First-principles data

At the DFT (r2SCAN) level, Ba<sub>3</sub>SrPb<sub>2</sub>S<sub>8</sub> [No. 5] shows a volume of 30 Å³ per atom.
At the AM05 level, MgInCu [No. 129] shows a volume of 19 Å³ per atom.
According to vdW-DF2, Sr<sub>2</sub>MgN<sub>6</sub>C<sub>6</sub>O<sub>6</sub> [No. 148] has a volume of 11 Å³ per atom.
According to rVV10, In<sub>4</sub>TeSe<sub>2</sub>S [No. 8] has a volume of 31 Å³ per atom.
At the hybrid DFT (HSE06) level, Ge4Si3C [Pm] (-1.2% biaxial strain in the (100) plane) shows a volume of 18 Å³ per atom.
According to PET-OMAD-S (machine-learned potential), Hf<sub>2</sub>ZrAlC<sub>4</sub> [No. 47] has a volume of 12 Å³ per atom.
At the r2SCAN+D3(BJ)-ATM level, Na<sub>2</sub>SiS<sub>3</sub> [No. 36] shows a volume of 23 Å³ per atom.
According to MACE-MPA-0 (machine-learned potential), Mg2CdZn3Te6 [P3m1] has a volume of 26 Å³ per atom.